Calculated properties

When Rh-site Ir (IrRh) in Mg3Rh3In (R-3m, no. 166) (1/12 substitution) is calculated with DFT (PBEsol), the density of states within about 0.4 eV of the Fermi level is 0.308 states/eV per atom. We ran DFT (PBEsol) on CaAu2GaAl (P4/nmm, no. 129) and found that its density of states within about 0.4 eV of the Fermi level is 0.415 states/eV per atom. We ran MS-B86bl on In3GaAs4 (Pm-3m, no. 221) and found that its density of states within about 0.4 eV of the Fermi level is 0.504 states/eV per atom. We ran r2SCAN+SOC on Sc4Au3Ge (R-3m, no. 166) (remark: doubtful: the average over energy may be far from the value at the Fermi level itself, and can even change the other way) and found that its density of states within about 0.4 eV of the Fermi level is 0.665 states/eV per atom. We ran r2SCAN meta-GGA on a neutral Ir antisite on the Mo site (IrMo) in MoIr2Co (I4/mmm, no. 139) (32 atoms/cell) and found that its density of states within about 0.4 eV of the Fermi level is 0.713 states/eV per atom, its spin polarisation near the Fermi level is -17.75 %, its net spin moment of the cell is 15.73 μB and its largest spin moment on one atom is 1.907 μB. When Co substituting for Ni in PtPdNi2Si2 (P4mm) (1 in 8) is calculated with DFT (PBEsol), the density of states within about 0.4 eV of the Fermi level is 0.201 states/eV per atom. We ran DFT-LDA on neutral N at an interstitial site (N(i)) in Au2Cu (P-62m, no. 189) (27 atoms/cell) and found that its density of states within about 0.4 eV of the Fermi level is 0.304 states/eV per atom. When Pt2NiCu9 (P-3m1, no. 164) is calculated with r2SCAN+rVV10, the density of states within about 0.4 eV of the Fermi level is 0.547 states/eV per atom. When Ti-site Mo (MoTi) in A15 Ti3Au (1/24 substitution) is calculated with r2SCAN meta-GGA, the density of states within about 0.4 eV of the Fermi level is 0.939 states/eV per atom. We ran DFT-LDA on CaCuAu3Al8 (C2/m, no. 12) and found that its density of states within about 0.4 eV of the Fermi level is 0.264 states/eV per atom. We ran HSE06 hybrid DFT on N-site C (CN) in BaCo2N2 (I4/mcm, no. 140) (1/12 substitution) and found that its density of states within about 0.4 eV of the Fermi level is 0.219 states/eV per atom. When V5RuGa2 (P-4m2) is calculated with HISS, the density of states within about 0.4 eV of the Fermi level is 0.625 states/eV per atom. When Ge-site Al (AlGe) in TiMoSiGe (Pmm2, no. 25) (1/8 substitution) is calculated with DFT-LDA, the density of states within about 0.4 eV of the Fermi level is 0.665 states/eV per atom. When Ga substituting for B in ZrFe3B2 (P6/mmm) (1 in 12) is calculated with HSE06 hybrid DFT, the density of states within about 0.4 eV of the Fermi level is 0.431 states/eV per atom, the spin polarisation near the Fermi level is 7.16 %, the net spin moment of the cell is 41.52 μB and the largest spin moment on one atom is 2.693 μB. We ran r2SCAN+rVV10+SOC on BaPt4Al6 (P-6m2, no. 187) and found that its density of states within about 0.4 eV of the Fermi level is 0.347 states/eV per atom. When Li substituting for Ag in PtAgCu5Al (R3m) (1 in 4) is calculated with DFT (PBEsol), the density of states within about 0.4 eV of the Fermi level is 0.351 states/eV per atom.